## SiClI2/C54-TiSi2(131) (Si/Ti-terminated, axis convention a < b < c)
rev-vdW-DF2 results
remark: some starts fell apart, so it may be short-lived
shortest adsorbate-to-substrate Si–Ti bond distance: 2.53 Å
nearest-neighbour distance from adsorbate Si to surface Si: 2.85 Å
shortest adsorbate-to-substrate I–Ti bond distance: 2.71 Å
Cl–Si bond length in the adsorbate: 2.09 Å
max. Si-I bond length (adsorbate): 2.92 Å

## adsorbed SiH3Cl on the silicon-terminated (210) surface of TiSi (indexed with b < c < a)
rev-vdW-DF2 results
shortest adsorbate-to-substrate Si–Ti bond distance: 2.54 Å
nearest-neighbour distance from adsorbate Si to surface Si: 2.75 Å
shortest adsorbate-to-substrate H–Ti bond distance: 1.83 Å
shortest adsorbate-to-substrate Cl–Ti bond distance: 2.66 Å
max. Si-H bond length (adsorbate): 1.64 Å
Si–Cl bond length in the adsorbate: 2.28 Å